Calculated properties

Within r2SCAN, tetragonal MgCe6Sn (#123) is found to have a largest spin moment on one atom of 1.168 μB.

a (001)-oriented orthorhombic Zr2BN surface (#63) (8.0 Å film) was studied in HSE06, where its calculated band gap equals 0.00 eV.

a (010)-oriented monoclinic Y2CrMoCSi2 surface (#8) (5.6 Å film) was studied in HSE06, where its calculated band gap equals 0.00 eV.

a (110)-oriented MnP-type VS surface (5.5 Å film) was studied in HSE06 (remark: doubtful), where its largest spin moment on one atom equals 2.591 μB.